Calculated properties

1. Ti₄C₃S (P6₃/mmc, hexagonal): r²SCAN+rVV10 width of the energy window where the principal components of Re ε differ in sign 0.00 eV, C* (CIE L*C*h) 4, perceptual lightness L* 72, a* 4, b* component in CIE L*a*b* color space -2, lowest plasma energy ħω_p over all polarisations 2.08 eV
2. Cd2ZnSe3 (Imm2): r²SCAN+rVV10 ΔHf -0.8 eV/atom